Simulation summary

Formula & Symmetry & Case & Theory & Remark & Result \\
\hline
α-Al2O3 & R-3c & C on O's site next to Zr on Al's site, charge -1, C1 symmetry, local vibrational mode: the highest of 2 & r2SCAN meta-GGA & its lab check passed, but had no case like this & isotope shift of the harmonic wavenumber (¹³C in place of ¹²C at the defect's C) -34.1 cm-1 \\
monoclinic HfO2 & - & oxygen–silicon complex (O(i)–Si(Hf)), charge -2, at a 3-fold site of O, C1 symmetry, local vibrational mode: the 3rd highest of 3 & r2SCAN meta-GGA & its lab check passed, but had no case like this; may lie within the host's longitudinal optical band & isotope shift of the harmonic wavenumber (³⁰Si in place of ²⁸Si at the defect's Si) -6.2 cm-1 \\